Computed values

Formula, System, Method, Remark, Stable charge q between the valence and conduction band edges of a-InGaZnO4 [e]
C on O's site with added H near the interface of amorphous Al2O3 on amorphous InGaZnO4, 6.3 Å into the amorphous InGaZnO4 from interface 2, DFT (r2SCAN), one site in one model; shallow levels aren't counted; the passivant doesn't stay bonded at the defect; the defect moves or rebonds away from this site; its depth differs with its charge, 7
a regular Si atom (as a self-trapping site) near the interface of amorphous SiO2 on amorphous InGaZnO4 (model 2), "5.5 Å into the amorphous SiO2 from interface 1, at a site bonded to 4 O", HISS, one site in one model; shallow levels aren't counted, 0.00
Sn substituting for Ga near the a-HfO2/a-InGaZnO4 interface, "2.9 Å into the amorphous InGaZnO4 from interface 1, at a site bonded to 4 O", TASK, one site in one model; shallow levels aren't counted, 1